First-principles data

formula & symmetry & experimental value & theory & refractive index & birefringence \\
\hline
Sr₂ScAsO₆ & P3̄m1 & - & r²SCAN, of the electrons alone, at long wavelengths & 1.974 & 0.025 \\
LaBi2O4Br & P4/mmm & - & r²SCAN, of the electrons alone & 2.338 & 0.209 \\
lithium aluminate (LiAlO₂) & Fmm2 & LiAlO2 (phase not stated): refractive index = 1.6038 (at 589 nm, least principal value) & r²SCAN, of the electrons alone, at long wavelengths & 1.532 & 0.058 \\
NaCdP & P6₃/mmc & - & r²SCAN, of the electrons alone, at long wavelengths & 3.138 & 0.748 \\
cesium tetrafluoroborate (CsBF₄) & F4̄3m & CsBF4 (orthorhombic, Pnma): refractive index = 1.35 (at 589.6 nm) & LDA, of the electrons alone, at long wavelengths & 1.415 & 0.000 \\
Cs₃TlF₆ & P2₁/c & - & r²SCAN, of the electrons alone, at long wavelengths & 1.510 & 0.005 \\
scheelite-type NaIO4 & I41/a & refractive index = 1.705 (H0_4, tetragonal, at 589 nm, in the basal plane) & r²SCAN, of the electrons alone, at long wavelengths & 1.728 & 0.048 \\
RbNaSiO₃ & Aea2 & - & r²SCAN, of the electrons alone, at long wavelengths & 1.527 & 0.021 \\
CaAl2O4 & P21/c & refractive index = 1.643 (at 589 nm), size of the birefringence = 0.02 (single crystal, at 589 nm) & r²SCAN, of the electrons alone, at long wavelengths & 1.678 & 0.027 \\
Na5LiO2Se & P4/mmm & - & r²SCAN, of the electrons alone, at long wavelengths & 1.772 & 0.077 \\
CeZr₂N₄ & R3̄m & - & r²SCAN, of the electrons alone & 3.238 & 0.168 \\
ScNb3O6 & P6322 & - & r²SCAN, of the electrons alone, at long wavelengths & 3.050 & 1.142 \\